r²SCAN predicts that the Zr–vacancy complex (Zr_Ga–V_O) in monoclinic gallia (on the Ga site with 6 O neighbours at a mean 2.00 Å and the O site with 4 Ga neighbours at a mean 2.01 Å, net spin 1 μB at charge +2 and 0 μB at charge +1, in a metastable form at charge +2 and +1) (remark: one charge is never the lowest (negative U); the pair isn't bound at some charges; this method missed its lab check) has a (2+/1+) charge transition level above the VBM of 1.46 eV and a (2+/1+) charge transition level below the CBM of 1.56 eV.
HSE gives extra O atom at an interstitial site near the amorphous HfO2/amorphous In2O3 interface (6.8 Å into the amorphous In2O3 from interface 1, bonded to 1 In + 2 O at charge +2, bonded to 4 In at charge -2) (remark: one site in one model; one charge is only metastable; the glass itself may hold the carrier; includes a wider rearrangement of the stack; the defect moves or rebonds away from this site; its depth differs with its charge; this method missed its lab check; includes rebonding) a mass-weighted displacement ΔQ between charge states 0 and -2 of 24.0 amu^½ Å.
r2SCAN ΔSCF on HSE06 geometries gives an O atom (bonded to 3 Hf at 1.95 to 2.23 Å; 0.1 Å into the amorphous SiO2 from the SiO2/HfO2 interface nearest the channel's lower face) in a stack of HfO2/SiO2 bilayer on (001)-oriented Si0.5Ge0.5 epitaxially strained to the Si lattice (remark: atoms' shifts narrowly missed their lab check; one small model of the interface; the alloy is an ordered stand-in; a final state kept from drawing electrons into an empty level) an O 1s XPS chemical shift referenced to the mean line in the interior of the amorphous SiO2 above the channel of -1.17 eV.
HSE06-D3(BJ)//r2SCAN+rVV10 predicts that the reaction O-SiH2Me* + NH3 → O-SiHMe(NH2)* + H2 (co-reactant's ligand exchange; following O-H* + SiH3Me → O-SiH2Me* + H2; the grafted Si is bonded to one O of the surface) on (101)-oriented alpha-cristobalite SiO2 with a silanol number of 4.9 OH/nm2 (all single silanols) (1.63 nm² cell) has a slab LUMO energy relative to vacuum after the reaction step (any gaseous product removed) of -1.00 eV.
LAK ΔSCF on r2SCAN geometries predicts that an O atom (of a hydroxyl; neighbours In at 2.17 Å (which has 5 O), In at 2.33 Å (6 O), In at 2.43 Å (5 O); H at 0.995 Å; 1.0 Å from the defect) at interstitial H (charge -1; as a hydroxyl; nearest metals In at 2.5 Å, In at 2.6 Å, In at 2.8 Å, In at 2.8 Å and In at 3.0 Å) in amorphous In2O3 (remark: a learned potential made the glass; it may ionize in a larger cell; metals trap two of the electrons, and in HSE06 such forms are almost never as stable as charge +1; includes a lasting rearrangement of the glass; without the cell's charged background, about 0.2 eV higher per unit of positive charge) has an O 1s binding energy relative to the average for oxygen in the defect-free film of 1.11 eV.
RPBE//rev-vdW-DF2 gives COOH on CO/Rh(211) at a precoverage of 5.6 CO/nm² (1.07 nm² cell) (remark: the same calculation in rev-vdW-DF2 missed its lab check on clean surfaces) a formation energy relative to H2O(g), CH4(g) and H2(g) of 2.26 eV and a change in adsorbate binding energy from the clean surface (positive = weakened, negative = strengthened) of 0.57 eV.
ωB97M(2) with measured sublimation enthalpies and rev-vdW-DF2's formation energy of the solid gives the reaction Ni(CH2CHCH2)Cp(g) + AlI3(g) → NiAl(s) + CpH(g) + 1/2 CH2CHCHCH2(g) + 1/2 C2H2(g) + 3/2 I2(g) (remark: the same calculation in ωB97M-V missed its lab check) a ΔHr at 298 K of 3.92 eV.
r2SCAN+rVV10 predicts that the short-circuited Ru(0001)/Pca2_1-ZrO2(111)/Ru(0001) heterostructure (6 cation planes thick, hcp Ru strained to fit the film, abrupt single-domain model, polarization counted from cubic fluorite, with 1/2 N added for each outermost cation at its top interface, polarized toward the top interface, at the interface that the polarization points toward) (remark: not checked against measurements) has a height of the film's outermost O atom relative to its last cation plane of 0.97 Å.
r2SCAN+rVV10 gives a C atom (in C5H5Co; bonded to H, 2 C and Co; one of 5 alike) of the adsorbed product of the step CoCp2 → Co(C5H5)* + C5H5* on bare W(110) (coverage 0.88 per nm²) (remark: the product may have lower forms) a bonded C–H distance of 1.08 Å, a shortest C–C bond of 1.42 Å, a largest bond length d(C–C) of 1.43 Å, a bonded C–Co distance of 2.10 Å and a perpendicular height above the outermost heavy atom of the adsorbate-free substrate of 3.5 Å.
optB88-vdW on rev-vdW-DF2 geometries gives an ordered monolayer of the alkene C8H8 (Ge-H* + R-CH=CH2 → Ge-CH2CH2R*, R = phenyl) on Ge(111), with one H on each top Ge atom (remark: this kind of calculation missed its lab check) a coverage Γ with the lowest energy per adsorbed molecule (3.61 or 4.81) of 3.61 molecules/nm².
ωB97M-V//ωB97X-D3(BJ) predicts that the gas-phase dissociation Zr(NHMe)(NMe2)3⁻ → Zr(NMe2)3 + NHMe⁻ (remark: not checked against measurements; the ion is at best metastable) has a dissociation energy D_0 of 3.19 eV.
DD-RSH-CAM predicts that a vanadium-on-Dy substitution in cubic dysprosium(III) oxide (on the 24d site with 6 O neighbours at a mean 2.28 Å) (remark: this method missed its lab check on levels) has a ZPL energy for electron capture by the +1 charge state of 3.70 eV, a Franck–Condon shift for electron capture at charge +1 of 1.52 eV, a mean phonon energy of the q → q − 1 electron-capture transition with q = +1 of 76 meV, a lower bound on the electron–phonon coupling strength (Huang–Rhys S) for electron capture at defect charge +1 of 20.0, a classical electron capture barrier for charge state +1 of 0.78 eV and an emission peak energy for radiative electron capture in charge state +1 of 2.18 eV.
BEEF-vdW on rev-vdW-DF2 geometries gives an ordered monolayer of the phosphonic acid C11H25O4P (R-PO(OH)2 → RPO3H* + ½ H2, R = 11-hydroxyundecyl) on pristine Al(111) (3.63 molecules per nm², 1 per cell) (remark: this kind of calculation missed its lab check; such changes were mostly too negative; a thicker slab binds a little more weakly) a work function shift ΔΦ on coating of -0.77 eV.
PBEsol at r2SCAN's lattice gives P on Ge's site next to a vacancy of O in alpha-quartz GeO2 (P3121) (charge -1, C1 symmetry, local vibrational mode: the 2nd highest of 7, mainly a stretch of O-P) (remark: its lab check passed, but had no case like this) a harmonic vibrational wavenumber of 1023 cm-1.
PBEsol + defect scattering theory gives interstitial C next to a vacancy of Al in Zr4Al3 (P6/mmm) (in a hole beside the vacant site) (remark: not checked against measurements) an average residual resistivity per at.% over crystal directions, dilute limit of 46.7 μΩ cm per at.%.
HSE gives the S–vacancy complex (S_N–V_N) in wurtzite gallium mononitride (in its lowest form at each charge) (remark: not checked against measurements) a relaxation volume for q = +1, EF at the VBM of 11.2 Å^3, a defect relaxation volume in charge state +1 at EF = E_CBM of 17.3 Å^3, a strain derivative of the defect formation energy, dE_f/dε, for biaxial tension in the (001) plane, q = +1, EF at the VBM of -211 meV/%, a strain derivative of the defect formation energy for uniaxial stress along [100] (tensile strain positive), charge state +1, EF at the VBM, minimum over defect orientations of -116 meV/% and a maximum strain derivative of the defect formation energy over orientations, uniaxial tension along [100], charge state +1, Fermi level at the VBM of -20 meV/%.